DFT results

(112̄0) CoIr surface in P6̄m2, thickness t = 7.9 Å | HISS (remark: doubtful: it includes the strain energy of another functional's geometry) | E_surf: 1.19 J m-2
YAu6Al in C2/m, (010) surface, 10.8 Å film | HSE06 (remark: doubtful: it includes the strain energy of another functional's geometry) | E_surf: 1.02 J m-2
Ba2P in Fd-3m, (001) surface, 16.4 Å film | GAM (remark: doubtful: it includes the strain energy of another functional's geometry) | E_surf: 0.29 J m-2
Hf3Pd5 in P4/mmm, (110) surface, 12.0 Å film | r²SCAN | E_surf: 1.65 J m-2
BaLaPd2Sb2 in P-3m1, (11-20) surface, 6.8 Å film | HSE06 (remark: doubtful: it includes the strain energy of another functional's geometry) | E_surf: 0.95 J m-2
(010) Ga₃PAs₂ surface in Cc, thickness t = 17.8 Å | PBEsol+D3(BJ) (remark: doubtful: it includes the strain energy of another functional's geometry) | E_surf: 1.07 J m-2
HfZr2Rh3 in Immm, (010) surface, 8.7 Å film | r²SCAN | E_surf: 2.13 J m-2
(110) Ag₅Au surface in P4/mmm, thickness t = 8.1 Å | r2SCAN+D3(BJ)+SOC (remark: doubtful: it includes the strain energy of another functional's geometry) | E_surf: 1.42 J m-2
(110) alpha-FeSi₂ surface, thickness t = 5.7 Å | HSE06 (remark: doubtful: it includes the strain energy of another functional's geometry) | E_surf: 2.32 J m-2
Y4ScCu5 in P4/mmm, (110) surface, 9.6 Å film | LDA (remark: doubtful: it includes the strain energy of another functional's geometry) | E_surf: 1.32 J m-2
(110) La₅As₄Bi surface in I4/mmm, thickness t = 12.4 Å | PET-OMat-S (machine-learned potential) | E_surf: 0.48 J m-2
(101̄0) Al₂O₃ surface in P6₃/mmc, thickness t = 5.2 Å | LDA (remark: doubtful: it includes the strain energy of another functional's geometry) | E_surf: 1.54 J m-2 [lab value: Al2O3 (phase not stated): mean surface energy 0.905 J/m² (polycrystal)]